First-principles data

Task: estimate the PBEsol on HSE06 geometries result for the Au-Sb pair (AuSi–SbSi) in elemental silicon-I (charge -1, spin 1/2, about Cs symmetry, nucleus: Si with 4 Si at 2.32 to 2.36 Å, 3.84 Å from the atom with the most spin, mean of 2 alike).
Answer: Voronoi atomic spin population ρ 0.017 electrons

Q: What does r2SCAN on HSE06 geometries give for Au on Ga's site in zinc-blende GaP (space group F-43m) (charge +1, spin 3/2, about Td symmetry, nucleus: P with 4 Ga at 2.36 Å, 9.74 Å from the atom with the most spin, mean of 12 alike) (remark: the ground state is unsure)?
A: The Voronoi atomic spin population ρ is 0.012 electrons.

Task: estimate the PBEsol on HSE06 geometries result for the Ga-W pair (GaHf–WHf) in ordered Hf$_{0.5}$Zr$_{0.5}$O$_{2}$ (space group Pc) (polar orthorhombic phase, Hf and Zr in alternate (001) planes, charge 0, spin 1/2, about C1 symmetry, nucleus: Zr with 7 O at 2.02 to 2.32 Å, 3.46 Å from the atom with the most spin).
Answer: Voronoi atomic spin population ρ 0.007 electrons

Q: What does r2SCAN on HSE06 geometries give for Ti-site Co (CoTi) in anatase titanium(IV) oxide (space group I4$_{1}$/amd) (charge -1, spin 2, about Cs symmetry, nucleus: Ti with 6 O at 1.87 to 2.00 Å, 3.78 Å from the atom with the most spin)?
A: The Voronoi atomic spin population ρ is 0.021 electrons.

Q: What does PBEsol on HSE06 geometries give for the Sb-vacancy pair (SbGe–VGe) in diamond-cubic germanium (at the measured lattice, charge 0, spin 1/2, about Cs symmetry, nucleus: Ge with 4 Ge at 2.45 to 2.47 Å, 4.09 Å from the atom with the most spin) (remark: another electronic state than HSE06's)?
A: The Voronoi atomic spin population ρ is 0.003 electrons.

Q: What does HSE give for Au on Si's site in 3C-SiC (space group F-43m) (3C polytype, charge -1, spin 1, about C3v symmetry, nucleus: Si with 4 C at 1.85 to 1.90 Å, 3.09 Å from the atom with the most spin, mean of 6 alike) (remark: the ground state is unsure)?
A: The Voronoi atomic spin population ρ is 0.019 electrons, the l = 0 projected spin population in the atom's PAW sphere is -0.001 electrons, the p-orbital spin population in the atom's PAW sphere is -0.004 electrons and the N$_{d}$↑ − N$_{d}$↓ in the atom's PAW sphere is 0.010 electrons.

Task: estimate the r2SCAN on HSE06 geometries result for the As-Ga pair (AsGa–GaAs) in zinc-blende gallium monoarsenide (space group F$\bar{4}$3m) (charge +1, spin 1/2, about Cs symmetry, nucleus: Ga with 1 Ga at 2.39 Å and 3 As at 2.45 to 2.47 Å, 2.39 Å from the atom with the most spin) (remark: probably depends on the cell's size; sensitive to the k-mesh).
Answer: Voronoi atomic spin population ρ 0.000 electrons

Q: What does PBEsol on HSE06 geometries give for the Al-F pair (AlSi–FO) in ZrSiO$_{4}$ (zirconium(IV) silicate) (space group I4$_{1}$/amd) (charge -1, spin 1/2, about Cs symmetry, nucleus: Zr with 7 O at 2.16 to 2.34 Å and 1 F at 2.25 Å, with the most spin)?
A: The Voronoi atomic spin population ρ is 0.491 electrons.

Q: What does PBEsol on HSE06 geometries give for the N-vacancy pair (NO–VO) in bixbyite yttrium sesquioxide (charge 0, spin 1/2, about C1 symmetry, nucleus: Y with 4 O at 2.20 to 2.34 Å and 1 N at 2.25 Å, 4.25 Å from the atom with the most spin)?
A: The Voronoi atomic spin population ρ is 0.165 electrons.

Task: estimate the DD-PBE0 on HSE06 geometries result for a Ni interstitial defect ($\mathrm{Ni_{i}}$) in corundum (aluminum(III) oxide) (charge +2, spin 1, about S6 symmetry, nucleus: Ni with 6 O at 1.97 Å and 2 Al at 2.24 Å, part of the defect and with the most spin).
Answer: Voronoi atomic spin population ρ 1.662 electrons

Task: estimate the PBEsol on HSE06 geometries result for the W-Zr pair (WHf–ZrHf) in monoclinic hafnium(IV) oxide (charge +1, spin 1/2, about C1 symmetry, nucleus: Zr with 7 O at 2.04 to 2.29 Å, part of the defect, 3.45 Å from the atom with the most spin).
Answer: Voronoi atomic spin population ρ 0.002 electrons

Q: What does r2SCAN on HSE06 geometries give for La-site Sn (SnLa) in A-lanthanum sesquioxide (charge 0, spin 1/2, about C3v symmetry, nucleus: Sn with 4 O at 2.09 to 2.10 Å, part of the defect and with the most spin) (remark: this charge is never the stable one)?
A: The Voronoi atomic spin population ρ is 0.432 electrons.

Q: What does DD-PBE0 on HSE06 geometries give for the Sc-vacancy pair (ScZr–VO) in monoclinic zirconium(IV) oxide (charge 0, spin 1/2, on the O site with 3 Zr at a mean 2.09 Å, about C1 symmetry, nucleus: Zr with 6 O at 2.04 to 2.26 Å, 3.45 Å from the atom with the most spin)?
A: The Voronoi atomic spin population ρ is 0.231 electrons.

Q: What does HSE give for the P-S pair (PSi–SO) in α-quartz silicon(IV) oxide (space group P3$_{2}$21) (charge 0, spin 1/2, about C1 symmetry, nucleus: Si with 3 O at 1.61 to 1.62 Å and 1 S at 2.06 Å, 3.32 Å from the atom with the most spin) (remark: this charge is never the stable one)?
A: The Voronoi atomic spin population ρ is 0.008 electrons, the l = 0 projected spin population in the atom's PAW sphere is 0.001 electrons, the p-orbital spin population in the atom's PAW sphere is 0.001 electrons and the N$_{d}$↑ − N$_{d}$↓ in the atom's PAW sphere is 0.001 electrons.

Task: estimate the DD-PBE0 on HSE06 geometries result for the Ga-Sb pair (GaSn–SbSn) in rutile tin(IV) oxide (space group P4$_{2}$/mnm) (charge +1, spin 1/2, about Cs symmetry, nucleus: Sn with 6 O at 2.07 Å, 4.66 Å from the atom with the most spin).
Answer: Voronoi atomic spin population ρ -0.001 electrons

Q: What does r2SCAN on HSE06 geometries give for the Ge-Y pair (GeAl–YAl) in wurtzite aluminium nitride (space group P6$_{3}$mc) (charge 0, spin 1/2, about C1 symmetry, nucleus: Y with 5 N at 2.16 to 2.93 Å, part of the defect, 2.92 Å from the atom with the most spin) (remark: this charge is never the stable one)?
A: The Voronoi atomic spin population ρ is 0.112 electrons.